First-principles data

When Zn on Si's site at the Lomer edge dislocation in Si in Fd-3m (Burgers vector 1/2⟨110⟩, line along ⟨110⟩, glide plane (001), core structure: 5/7 ring, one defect per 15.4 Å of line) is calculated with HSE06 on r²SCAN geometries (remark: not checked against measurements; the crystal between the cell's cores is strongly sheared), the equilibrium charge state q at the dislocation core for E_F = E_VBM + E_g/2 is -2 e, the most stable charge state in the bulk with the Fermi level at mid-gap is -1 e, the ε(-1/-2) − E_VBM,bulk at the core is 0.49 eV, the charge transition level ε(+1/0) in the bulk, relative to the VBM is 0.04 eV, the charge transition level ε(0/-1) in the bulk, relative to the VBM is 0.23 eV and the charge transition level ε(-1/-2) in the bulk, relative to the VBM is 0.65 eV.

We ran HSE06 on r²SCAN geometries on B-site P in the core of the 30° B-core Shockley partial in cubic boron phosphide (BP) in F-43m, #216 (Burgers vector 1/6⟨112⟩, line along ⟨110⟩, glide plane (111), core structure: glide set, with its core atoms paired along the line, one defect per 12.8 Å of line) (remark: not checked against measurements) and found that its equilibrium charge state q at the dislocation core for E_F = E_VBM + E_g/2 is 2 e, its most stable charge state in the bulk with the Fermi level at mid-gap is 2 e, its charge transition level ε(+2/+1) in the bulk, relative to the VBM is 1.25 eV and its charge transition level ε(+1/0) in the bulk, relative to the VBM is 1.65 eV.

We ran HSE06 on r²SCAN geometries on Sb-site P in the core of the 90° Sb-core Shockley partial in cubic gallium antimonide (GaSb) in F-43m, #216 (Burgers vector 1/6⟨112⟩, line along ⟨110⟩, glide plane (111), core structure: glide set, with the double-period reconstruction, one defect per 17.3 Å of line) (remark: not checked against measurements; an electronic state is unsure) and found that its equilibrium charge state q at the dislocation core for E_F = E_VBM + E_g/2 is 0.00 e and its most stable charge state in the bulk with the Fermi level at mid-gap is 0.00 e.

When a single interstitial Mg atom in a-SrTiO₃ (Fermi level at mid-gap) is calculated with r2SCAN (remark: not checked against measurements; a learned potential made the glass), the equilibrium charge state is 2 e.

We ran HSE06 on r²SCAN geometries on S substituting for C at the Lomer dislocation in cubic carbon (C) in Fd-3m, #227 (Burgers vector 1/2⟨110⟩, line along ⟨110⟩, glide plane (001), core structure: 5/7 ring, one defect per 10.1 Å of line) (remark: not checked against measurements; the crystal between the cell's cores is strongly sheared) and found that its equilibrium charge state q at the dislocation core for E_F = E_VBM + E_g/2 is 0.00 e, its most stable charge state in the bulk with the Fermi level at mid-gap is 1 e, its ε(+2/+1) − E_VBM,bulk at the core is 0.51 eV, its ε(+1/0) − E_VBM,bulk at the core is 1.97 eV, its ε(0/-1) − E_VBM,bulk at the core is 3.85 eV and its charge transition level ε(+2/+1) in the bulk, relative to the VBM is 2.45 eV.